Simulation summary

## tetragonal CoIrGaAl (space group P4mm, No. 99)
r2SCAN results
optical reflectivity R at 450 nm: 40 %
optical reflectivity R at 550 nm: 44 %
optical reflectivity R at 633 nm: 47 %
optical reflectivity R at 650 nm: 48 %

## tetragonal Fe5Al4 (space group I4/mmm, No. 139)
r2SCAN results
optical reflectivity R at 450 nm: 51 %
optical reflectivity R at 550 nm: 49 %
optical reflectivity R at 633 nm: 53 %
optical reflectivity R at 650 nm: 55 %

## tetragonal Hf2ZrNbO (space group P4/mmm, No. 123)
r2SCAN results
optical reflectivity R at 450 nm: 51 %
optical reflectivity R at 550 nm: 59 %
optical reflectivity R at 633 nm: 58 %
optical reflectivity R at 650 nm: 58 %

## orthorhombic ScRhGe (space group Pnma, No. 62)
r2SCAN results
optical reflectivity R at 450 nm: 46 %
optical reflectivity R at 550 nm: 50 %
optical reflectivity R at 633 nm: 45 %
optical reflectivity R at 650 nm: 46 %

## Sc3Au4Zn2 (space group C2/m)
r2SCAN results
optical reflectivity R at 450 nm: 47 %
optical reflectivity R at 550 nm: 51 %
optical reflectivity R at 633 nm: 52 %
optical reflectivity R at 650 nm: 53 %

## rhombohedral Ba2Au6ZnAl (space group R-3m, No. 166)
r2SCAN results
optical reflectivity R at 450 nm: 59 %
optical reflectivity R at 550 nm: 56 %
optical reflectivity R at 633 nm: 59 %
optical reflectivity R at 650 nm: 60 %

## monoclinic La4Sb2PS (space group P2/m, No. 10)
r2SCAN+rVV10 results
optical reflectivity R at 450 nm: 34 %
optical reflectivity R at 550 nm: 31 %
optical reflectivity R at 633 nm: 31 %
optical reflectivity R at 650 nm: 32 %

## Ca3Ga2Al9 (space group Immm)
r2SCAN results
optical reflectivity R at 450 nm: 69 %
optical reflectivity R at 550 nm: 66 %
optical reflectivity R at 633 nm: 63 %
optical reflectivity R at 650 nm: 63 %